DFT results

Fe2NiRh in Cmmm | r2SCAN | colour CIELAB (L*) 81 | colour CIELAB (a*) -1 | colour CIELAB (b*) 0.00 | colour CIELAB (C*) 1
Nb2Zn3Al3 in Pmmm | r2SCAN | colour CIELAB (L*) 74 | colour CIELAB (a*) 0.00 | colour CIELAB (b*) 1 | colour CIELAB (C*) 1
CaPd9Sb2 in P4/mmm | r2SCAN | colour CIELAB (L*) 82 | colour CIELAB (a*) -1 | colour CIELAB (b*) 1 | colour CIELAB (C*) 1
CaLa2Ag2Al7 in R-3m | r2SCAN | colour CIELAB (L*) 83 | colour CIELAB (a*) 0.00 | colour CIELAB (b*) 0.00 | colour CIELAB (C*) 0.00
CaNbRh2 in P4/mmm | r2SCAN | colour CIELAB (L*) 77 | colour CIELAB (a*) -5 | colour CIELAB (b*) -1 | colour CIELAB (C*) 5
UAu2 in P6/mmm | r2SCAN | colour CIELAB (L*) 78 | colour CIELAB (a*) 1 | colour CIELAB (b*) 1 | colour CIELAB (C*) 2
BaSr2Pd2 in Cmc21 | r²SCAN+rVV10 | colour CIELAB (L*) 73 | colour CIELAB (a*) -1 | colour CIELAB (b*) 4 | colour CIELAB (C*) 4
Y3Sn7 in Cmmm | r2SCAN | colour CIELAB (L*) 83 | colour CIELAB (a*) 2 | colour CIELAB (b*) 0.00 | colour CIELAB (C*) 2